Simulation summary

Sr₂RhGa in R3m, rhombohedral | HSE06 (remark: doubtful: it includes the strain energy of another functional's geometry) | E_f -0.54 eV atom⁻¹
HgZnSn₂Sb₄ in Ama2, orthorhombic | SOGGA (remark: doubtful: it includes the strain energy of another functional's geometry) | E_f 0.07 eV atom⁻¹
Ca₆SeTe₂S₃ in C2, monoclinic | HSE06 | E_f -2.08 eV atom⁻¹
BaPd₃O₄ in Pm3̄n, cubic | r²SCAN (remark: doubtful) | E_f -1.21 eV atom⁻¹
In₆P₂As₃Sb in P2/m, monoclinic | LDA (remark: doubtful: it includes the strain energy of another functional's geometry) | E_f -0.03 eV atom⁻¹
ZrGeSeTe3 in Cmc21 | r²SCAN+D3(BJ) | E_f -0.70 eV atom⁻¹
La3Rh2In3 in P-62m | PBEsol | E_f -0.62 eV atom⁻¹
In3PAs2 in I-4m2 | PET-MAD-S 1.6+D3(BJ) (machine-learned potential) | E_f -0.36 eV atom⁻¹
Pd₈AuZn₂ in C2/m, monoclinic | PET-OMat-S (machine-learned potential) | E_f -0.27 eV atom⁻¹
In2Ga3P4As in Imm2 | r²SCAN+D4 (remark: doubtful: it includes the strain energy of another functional's geometry) | E_f -0.43 eV atom⁻¹
Y4SiSbTe2 in P2/m | r²SCAN | E_f -1.45 eV atom⁻¹
Ag₃Br₅ in C2/m, monoclinic | TM (remark: doubtful: it includes the strain energy of another functional's geometry) | E_f -0.39 eV atom⁻¹
Mg₂PbSiP₄ in I4̄, tetragonal | PET-OMat-S+D3(BJ) (machine-learned potential) | E_f -0.24 eV atom⁻¹
HfGeTe in P4/nmm | HSE06 (remark: doubtful: it includes the strain energy of another functional's geometry) | E_f -0.78 eV atom⁻¹
Ca₂Cu₂Ga in Immm, orthorhombic | LDA | E_f -0.30 eV atom⁻¹
HfNbS₂Te₂ in P2/m, monoclinic | PBEsol (remark: doubtful: it includes the strain energy of another functional's geometry) | E_f -0.98 eV atom⁻¹